DFT results

## interstitial fluorine in amorphous InGaZnO4, site of a twofold-coordinated fluoride anion at charge -1, F–In distances of 2.08 and 2.15 Å, Fermi energy at the conduction band edge, with respect to ½F2
HISS results
remark: a learned potential made the glass; not checked against measurements; one site in one model
E_form, charge state -1: -3.62 eV

## O-precovered Ru(0001) (3.9 O per nm²) with adsorbed RuO, slab cell with a surface area of 1.02 nm²
RPBE//rev-vdW-DF2 results
remark: the same calculation in rev-vdW-DF2 missed its lab check on clean surfaces
energy of formation from Ru(s), H2O(g) and H2(g): 1.95 eV
change in adsorption energy relative to the clean surface (positive = weaker binding): 0.74 eV

## CH3C(CH)OH_ads on rhodium (211)
optB88-vdW//rev-vdW-DF2 results
remark: the same calculation in rev-vdW-DF2 missed its lab check
formation energy referenced to gas-phase CH4, H2O and H2: 2.05 eV

## the Ir vacancy on fcc Ir(111), in a larger cell of 150 sites, ideal cut
PBEsol results
remark: not checked against measurements
ΔE_f (bulk reference): 1.95 eV

## SiH3(ads) on (CH3)3CN-precovered Mo(110) with a (CH3)3CN areal density of 2.9 × 10^14 cm⁻², slab cell with a surface area of 1.75 nm²
rev-vdW-DF2 results
remark: this method missed its lab check on clean surfaces; an adsorbed state may be short-lived
ΔE_f [SiH4(g)/H2(g) reference]: -1.94 eV

## CH2CC_ads on copper (111)
r2SCAN+rVV10//rev-vdW-DF2 results
remark: the same calculation in rev-vdW-DF2 missed its lab check
ΔE_f [CH4(g)/H2(g) reference]: 5.15 eV

## SiClI(ads) on Si-terminated MoSi2(112), tetragonal phase
RPBE//rev-vdW-DF2 results
remark: the same calculation in rev-vdW-DF2 missed its lab check
reaction energy of formation from gaseous HCl, SiH4, HI and H2: -1.50 eV

## chlorine substituting for oxygen in amorphous indium gallium oxide with In:Ga = 3:1, site: O, original bonds: In 2.15/2.16/2.17/2.21 Å, Fermi level: CBM, reference states: ½Cl2 and ½O2
r2SCAN results
remark: a learned potential made the glass; not checked against measurements; one site in one model
E_form, charge state +1: 2.45 eV

## surface-bound SiHBr on silicon-terminated Mo3Si(110)
r2SCAN+rVV10//rev-vdW-DF2 results
remark: the same calculation in rev-vdW-DF2 missed its lab check; some starts fell apart, so it may be short-lived
formation energy referenced to gas-phase SiH4, HBr and H2: -1.91 eV

## single F-for-O substitution in an amorphous oxide with cation composition In:Ga:Zn = 4:2:3, O site with d(O–Ga) = 1.82 Å, d(O–Zn) = 1.97, 2.02 Å and d(O–In) = 2.26 Å in the defect-free cell, ε_F at CBM, μ = ½E(F2) and ½E(O2)
HSE06 (relaxed in HSE06) results
remark: a learned potential made the glass; not checked against measurements; one site in one model
E_form, charge state +1: -0.77 eV
E_form, charge state -1: 0.95 eV